DFT results

Crystal & System & Functional & Remark & Result \\
\hline
amorphous InGaZnO4 & Zn atom (neighbours O at 1.98, 2.00 and 2.01 Å; H at 1.65 Å; nearest metal Zn at 2.66 Å; 1.65 Å from the defect) at an O vacancy holding one H (charge +1; as H on metal; the missing O was bonded to 1 Ga and 3 Zn; nearest metals Zn at 1.8 Å, Zn at 1.9 Å, Zn at 2.6 Å, Ga at 3.0 Å and In at 3.4 Å) & LAK on r²SCAN geometries & such values missed their lab check; a learned potential made the glass & quadrupole coupling C_Q of ⁶⁷Zn -14.2 MHz; field-gradient asymmetry η 0.38 \\
RuCpEt(CO)2 adsorbed on amorphous SiO2 with 4.1 F per nm² & coverage 0.69 per nm², intact & RPBE-D3//r²SCAN+rVV10 & not checked against measurements; one small patch, and a learned potential made the glass; the surface is metastable, as it has a lower form & adsorption energy (negative if bound) -0.73 eV \\